First-principles data

Task: estimate the r2SCAN+D3(BJ) result for Hf(Sc) in In2ScN3 [P-3m1] (1 in 4).
Answer: energy of substitution 1.33 eV

Q: What does PBEsol give for ordered AlSb0.75P0.25 [Imma]?
A: The atomic volume is 28.2 Å³ per atom.

Q: What does r2SCAN give for the (10-10) surface of Al3ZnSc2 [P6_3/mmc] (4.6 Å film)?
A: The surface energy is 1.40 J m-2.

Task: estimate the WC result for Pt substituting for Pd in B2 MnPd [Pm-3m] (1 in 16).
Answer: average DOS within approximately ±0.4 eV of the Fermi level 0.616 states/eV per atom, net spin magnetisation per cell 0.000 Bohr magnetons and max. atomic spin moment ms 4.004 Bohr magnetons

Task: estimate the HSE12 result for the (100) surface of stannite Cu2HgSiTe4 [I-42m] (6.1 Å film).
Answer: ionization potential (IP) 5.55 eV

Task: estimate the PBEsol result for V(Sr)⁰ in RuSrGe3 [P6_3/mmc] (30-atom cell, from the pure elements).
Answer: energy of formation 2.85 eV

Task: estimate the HSEsol result for C substituting for N in HfTiN [P3m1] (1 in 9).
Answer: average DOS within approximately ±0.4 eV of the Fermi level 0.530 states/eV per atom

Task: estimate the r2SCAN+D3(BJ) result for P(Se) (site 3 of 4) in ordered InTe0.375Se0.5S0.125 [P3m1] (1 in 12).
Answer: unit-cell parameter a 4.127 Å, lattice parameter c 33.96 Å, ⟨dNN⟩ (dopant site, 3-fold coordination) 2.527 Å and volume change per atom -0.810 %

Q: What does vdW-DF2 give for the (010) surface of CuSc3 [Immm] (7.1 Å film) (remark: doubtful: it includes the strain energy of another functional's geometry)?
A: The surface energy is 1.01 J m-2.

Task: estimate the PBEsol result for Ga(B) in V5BGe3 [P6_3/mcm] (1 in 4).
Answer: energy of substitution 1.99 eV

Task: estimate the HSE06 result for the (11-20) surface of Co3Ni [R-3m] (7.3 Å film).
Answer: magnetic moment per atom 1.67 μB/atom

Task: estimate the r2SCAN result for a neutral As-on-Mn antisite in H2MnAsO5 [C2/c] (36-atom cell, from the pure elements) (remark: not the ground state).
Answer: energy of formation 4.04 eV

Task: estimate the r2SCAN-L result for ZrPt4Hg2Au2 [Imm2] (remark: doubtful: it includes the strain energy of another functional's geometry).
Answer: formation enthalpy -0.16 eV/atom

Task: estimate the r2SCAN+rVV10 result for V(Ru)⁰ in FeRuTe4 [P2/m] (24-atom cell) (remark: doubtful: the moment doesn't fit the electron count, so bands are partly filled on this k-mesh).
Answer: calculated energy of the lowest unoccupied state relative to the highest occupied state 0.000 eV

Q: What does HISS give for the (11-20) surface of Sc3C [R-3m] (9.8 Å film) (remark: doubtful: it includes the strain energy of another functional's geometry)?
A: The surface energy is 1.60 J m-2.

Q: What does HSE06 give for the (100) surface of Ir4YGe6 [I-42m] (9.9 Å film)?
A: The calculated band gap Eg is 0.00 eV.

Q: What does PBEsol give for Li(Al) (8-fold site) in Al3Pd5 [Pbam] (1 in 12)?
A: The average DOS within approximately ±0.4 eV of the Fermi level is 0.284 states/eV per atom.

Q: What does rVV10+SOC give for a sheet of NpOI [P4/nmm] (3 layers)?
A: The magnetic moment per atom is 1.24 μB/atom.

Q: What does r2SCAN give for Li substituting for Ga in SC16 GaAs [Pa-3] (1 in 32)?
A: The energy of substitution is 0.38 eV.

Task: estimate the LDA result for V(O)⁰ (next to 1 Zn) in SnZn3CdO6 [R3m] (33-atom cell).
Answer: calculated largest eigenvalue gap in the neighborhood of the Fermi level 0.579 eV and calculated energy of the lowest unoccupied state relative to the highest occupied state 0.579 eV

Task: estimate the optB86b-vdW result for the (110) surface of SnNiNb [F-43m] (8.4 Å film) (remark: doubtful).
Answer: average DOS within approximately ±0.2 eV of the Fermi level 0.587 states/eV per atom

Task: estimate the r2SCAN result for Zn(Ru)⁰ in Sn4ZnRu [I4/mcm] (24-atom cell).
Answer: average outward movement of the atoms coordinating the defect site 0.059 Å and max. displacement of host atoms 0.075 Å

Task: estimate the r2SCAN result for O substituting for Si in β-MoSi2 [P6222] (1 in 18).
Answer: energy of substitution 1.25 eV

Q: What does PET-OMat-S (machine-learned potential) give for Hg2MgS3 [Cmc2_1]?
A: The bulk modulus B0 is 51 GPa.

Q: What does HSE06 give for a neutral H interstitial in MgZn6O7 [R3m] (42-atom cell, from the pure elements) (remark: doubtful: it includes the strain energy of another functional's geometry)?
A: The energy of formation is 1.73 eV.

Q: What does LDA give for Bi2RhY [P4/nmm]?
A: The calculated band gap Eg is 0.00 eV.

Q: What does HSE06 give for Pb substituting for Sb (next to 1 Co, 1 Rh and 2 Sb) in RhCo3Sb12 [R-3] (1 in 24) (remark: doubtful)?
A: The energy of substitution is 1.20 eV.

Task: estimate the HSE06 result for the (100) surface of SnAg2CaS4 [I-42m] (6.1 Å film).
Answer: ionization potential (IP) 6.17 eV

Task: estimate the WC+SOC result for Nb substituting for Al in Pt3Al [I4/mcm] (25% Nb).
Answer: average DOS within approximately ±0.4 eV of the Fermi level 0.473 states/eV per atom

Q: What does PBEsol give for the (10-10) surface of AlY6Te2 [P-62m] (7.1 Å film)?
A: The calculated band gap Eg is 0.00 eV.

Q: What does r2SCAN+D3(BJ)-ATM give for TaHf2Se3Te3 [P3m1]?
A: The average DOS within approximately ±0.4 eV of the Fermi level is 0.335 states/eV per atom.

Task: estimate the r2SCAN result for V(Al)⁰ in L21 AlNi2Hf (32-atom cell).
Answer: average DOS within approximately ±0.4 eV of the Fermi level 0.630 states/eV per atom